DFT results

Within r²SCAN, a defect pair of the O vacancy and an Y-for-Ge substitution (V_O–Y_Ge) in α-quartz GeO2 (charge state +1) (remark: such values missed their lab check) is found to have an initial-state Ge 2p BE shift vs. pristine bulk (one atom, 2.1 Å from defect center) of 1.52 eV, an O 1s binding energy shift from the defect-free crystal in the initial-state approximation, for one atom 2.2 Å from the defect centre (lower value of 2 site types at this distance) of 1.04 eV, an initial-state ΔE_B(O 1s) w.r.t. perfect crystal (one atom at r = 2.2 Å from defect center, higher-valued of 2 site types at this r) of 1.16 eV, an initial-state O 1s BE shift vs. pristine bulk (one atom, 2.3 Å from defect center) of 0.98 eV, an initial-state O 1s BE shift vs. pristine bulk (one atom, 2.8 Å from defect center) of -0.94 eV and an initial-state O 1s BE shift vs. pristine bulk (one atom, 3.1 Å from defect center) of 0.44 eV.
Within r²SCAN, a defect pair of a F interstitial and a substitutional Sn dopant (F_i–Sn_Ge) in Ge-I (using measured cell parameters, net charge +1) (remark: such values missed their lab check; one k-point can split like atoms by about 0.3 eV) is found to have an initial-state Ge 2p BE shift vs. pristine bulk (one atom, 4.6 Å from defect center) of 0.25 eV and an initial-state Ge 2p BE shift vs. pristine bulk (one atom, 4.8 Å from defect center) of 0.25 eV.